| Compound | Symmetry | Case | Functional | Remark | Result |
|---|---|---|---|---|---|
| amorphous mixed oxide of indium, gallium and zinc in the atomic proportions 1:4:1 | - | Ga atom (bonded to 5 O; 3.73 Å from the defect) at interstitial H (charge -1; as H on metal; nearest metals Ga at 1.6 Å, Zn at 2.7 Å, Ga at 3.1 Å, Ga at 3.2 Å and Zn at 3.3 Å) | r2SCAN | such values missed their lab check; a learned potential made the glass; usually not the lowest form at this charge | quadrupole coupling C_Q of ⁷¹Ga 16.2 MHz; field-gradient asymmetry η 0.25 |
| dissociation of adsorbed RuO4 into adsorbed RuO3 and O on CH3-precovered Ru(0001) (5.9 CH3 per nm²) | - | 1.02 nm² cell | harmonic transition-state theory on r2SCAN+rVV10//rev-vdW-DF2 | the same calculation in rev-vdW-DF2 missed its lab check on clean surfaces' barriers; an adsorbed state may be short-lived; it may split as it lands; may be too fast, as any rise to the separated fragments isn't counted | log10 of the forward rate constant in s⁻¹ (200 °C) 11.5; log10 of the forward rate constant in s⁻¹ (300 °C) 11.8; log10 of the forward rate constant in s⁻¹ (400 °C) 11.9 |
| amorphous gallium zinc oxide with an atomic Ga:Zn ratio of 1:1 | - | Zn atom (bonded to 4 O at 1.94 to 2.02 Å), defect-free, quenched sample 8 | LAK on r2SCAN geometries | such values missed their lab check; a learned potential made the glass | quadrupole coupling C_Q of ⁶⁷Zn -13.2 MHz |
| amorphous gallium zinc oxide with an atomic Ga:Zn ratio of 1:2 | - | Ga atom (neighbours O at 1.83, 1.84 and 1.90 Å; H at 1.65 Å; nearest metal Ga at 3.04 Å; 1.65 Å from the defect) at an O vacancy holding one H (charge 0; as H on metal; the missing O was bonded to 1 Ga and 3 Zn; nearest metals Zn at 1.7 Å, Zn at 2.0 Å, Zn at 2.1 Å, Ga at 2.2 Å and Zn at 3.3 Å) | r2SCAN | a learned potential made the glass; this form is never the stable one in HSE06 | net s spin on the atom (in its PAW sphere) 0.030 electrons; net p spin on the atom (in its PAW sphere) 0.043 electrons; net d spin on the atom (in its PAW sphere) 0.007 electrons |
| polar orthorhombic (Pca21) Hf0.5Zr0.5O2 with Ba on 6.25% of the cation sites and Nb on 12.5% of the cation sites | - | stress-free, one quasi-random Hf13Zr13Nb4Ba2O64 cell, uniform polarization reversal with the polar and spacer layers swapping roles | r2SCAN | the same calculation in r2SCAN+rVV10 missed its lab check; another path to the same state is lower; real films switch at far lower fields | intrinsic coercive field from the path's steepest slope (forward) 7.9 MV/cm; intrinsic coercive field from the path's steepest slope (backward) 6.8 MV/cm |
| amorphous Ga-Zn oxide (Ga:Zn = 1:5) | - | metal with the most spin at an O vacancy (charge +1) | LAK on r2SCAN geometries | not checked against measurements; a learned potential made the glass; the isotropic part lacks core polarization; such forms are almost never the stable ones; some sites aren't minima in HSE06; some sites have a separate and much higher structure than the next lower charge's | isotropic ⁶⁹Ga hyperfine coupling (mean over 17 sites where that is Ga) 1385 MHz; isotropic ⁶⁹Ga hyperfine coupling (lowest of 17 sites where that is Ga) 445 MHz; isotropic ⁶⁹Ga hyperfine coupling (highest of 17 sites where that is Ga) 2098 MHz; scatter (1σ) of the isotropic ⁶⁹Ga hyperfine coupling (over 17 sites where that is Ga) 546 MHz |
| interstitial N near the interface of HfO2/SiO2 on Si(001) (model 2) | - | 0.3 Å into the amorphous SiO2 from interface 3, the second interface of SiO2 with HfO2, bonded to 1 Hf + 1 O + 1 Si at charge 0, bonded to 1 O + 2 Si at charge -1, Fermi level at the VBM of Si, against N2 molecules | HISS | one site in one model; its depth differs with its charge; not checked against measurements | formation energy (charge -1) 3.47 eV |
| bare Ta(110) | - | ordered monolayer of the alcohol C12H26O (R-OH → RO* + ½ H2, R = dodecyl), 3.72 molecules per nm², 2 per cell | BEEF-vdW on rev-vdW-DF2 geometries | this kind of calculation missed its lab check; such changes were mostly too negative | change in work function on coating -2.06 eV |
| the reaction Co(iPr-amd)2(g) → Co(s) + 15/2 C(s) + 2 N2(g) + 17/2 CH4(g) | - | iPr-amd: N,N'-diisopropylacetamidinate | optB88-vdW//rev-vdW-DF2 | this method missed its lab check, putting depositions too far uphill | electronic reaction energy -4.57 eV; reaction free energy with each gas at 1 bar (200 °C) -11.61 eV; reaction free energy with each gas at 1 bar (300 °C) -12.90 eV; reaction free energy with each gas at 1 bar (400 °C) -14.16 eV |
| β-Ga2O3 | C2/m | Li on Ga's site, charge 0, spin 1, on the Ga site with 4 O at a mean 1.84 Å, about C1 symmetry, nucleus: Ga with 6 O at 1.93 to 2.06 Å, 2.02 Å from the atom with the most spin, mean of 2 alike | r2SCAN on HSE06 geometries | the isotropic part lacks core polarization; in a test radical the isotropic part was over 25% off the all-electron value | isotropic ⁶⁹Ga hyperfine coupling a -33.6 MHz; axial ⁶⁹Ga hyperfine coupling b (A∥ = a + 2b) -0.51 MHz |
| CoSi2(111) (bare, Si-Co-Si termination) | - | Mo atom (bonded to O and 4 Cl, and to Si and Co of the surface) of intact adsorbed MoOCl4, coverage 0.91 per nm² | r2SCAN ΔSCF on r2SCAN+rVV10 geometries | not checked against measurements; partly dissociated, with a bond stretched by over 18%; at best metastable, as a reacted form is lower; about the mean of a spin-split line; less sure for a transition metal in a compound | core-level Mo 3d5/2 binding-energy shift (relative to Mo bonded to O and 4 Cl in gaseous MoOCl4, after adding the adsorbate-free surface's work function) -6.33 eV; initial-state part of the Mo 3d5/2 shift (relative to Mo bonded to O and 4 Cl in gaseous MoOCl4, after adding the adsorbate-free surface's work function) -2.94 eV; final-state (screening) part of the Mo 3d5/2 shift (relative to Mo bonded to O and 4 Cl in gaseous MoOCl4, after adding the adsorbate-free surface's work function) -3.39 eV |
| silver adatom on niobium (110) | - | - | r2SCAN+rVV10 | this method missed its lab check on barriers | hopping diffusion barrier in the easiest direction 0.240 eV |
| Pca2_1 Hf0.5Zr0.5O2(111) ferroelectric capacitor with Ir(111) electrodes under short-circuit boundary conditions | - | 6 cation planes thick, ordered alloy, fcc Ir strained to fit the film, abrupt single-domain model, polarization counted from cubic fluorite, with 1/2 O removed for each outermost cation at its top interface, polarized toward the top interface | TASK on r2SCAN+rVV10 geometries | the same calculation in HSE06 missed its lab check | electron barrier (interface that the polarization points away from) 2.49 eV; electron barrier (interface that the polarization points toward) 2.35 eV; hole barrier (interface that the polarization points away from) 2.82 eV; hole barrier (interface that the polarization points toward) 2.96 eV |
| Mg dopant on the Hf site at the 180° (100) domain wall in orthorhombic Pca2_1 HfO2 | - | with the tetragonal pattern kept and the polar layers in register, charge -2, defect at (0, 0, 0) of the non-polar parent's cell, one defect per 51 Å² of wall | LDA on r2SCAN+rVV10 geometries | not checked against measurements; uncorrected for its images' field, which can attract the wall | size of its energy difference between the two domains 0.005 eV |
| W self-diffusion along the Σ11 (332)[1-10] symmetric tilt grain boundary in bcc W | - | - | RPBE | the same calculation in r2SCAN missed its lab check | migration barrier of the W vacancy (along [1-10]) 1.31 eV; migration barrier of the W vacancy (along [11-3]) 1.19 eV; migration barrier of the W self-interstitial (along [1-10]) 0.95 eV; migration barrier of the W self-interstitial (along [11-3]) 0.62 eV |
| the aqueous cleavage of the Si-Ge bond of SiH2(OH)-GeH3 (a cluster model of SiGe) by HF with H3O⁺ | - | 3 further explicit waters, etchant at 1 mol/L, its parts already together, associative path | LC-ωPBE-D3(BJ)/SMD//B3LYP-D4 | this method missed its lab check; the change with temperature is unreliable; ωB97M-V's barriers for Ge and SiGe are far above those from measured etch rates | log10 of the Eyring rate per bond in s⁻¹ (80 °C, 1 mol/L of preassociated etchant) -3.8 |